crystal, symmetry, method, remark, formation energy [eV/atom], experimental value
orthorhombic MgLaY, "Cmcm, #63", r²SCAN, -, -0.1, -
antiperovskite La₃CSn, -, HSE, doubtful: it includes the strain energy of another functional's geometry, -0.6, -
YHTeSe, Pm, rVV10, -, -0.9, -
RhIr2Al3, P4/mmm, GGA-PBEsol, -, -1.0, -
tetragonal BaCoRhGe₂, "I4̄m2, #119", SevenNet-l3i5 (machine-learned potential), -, -0.6, -
monoclinic AgAsCO, "P2₁/m, #11", TM, doubtful: it includes the strain energy of another functional's geometry, 0.0, -
Ca5Mg, P-6m2, HSE, -, 0.0, -
tetragonal Na₂HgS₂, "I4/mmm, #139", r²SCAN, -, -0.9, -
MgInAlSeS3, P1, PET-OMAD-S (machine-learned potential), -, -1.0, -
trigonal manganese ditelluride, "P3̄m1, #164", LAK, doubtful: it includes the strain energy of another functional's geometry, -0.3, MnTe2 (Pa-3): formation enthalpy = -125.6 kJ/mol
tetragonal BaCa₂Ag, "P4/mmm, #123", vdW-DF-cx, -, -0.1, -
HfTa3P4, Pm-3m, PET-OMAD-S (machine-learned potential), -, -0.7, -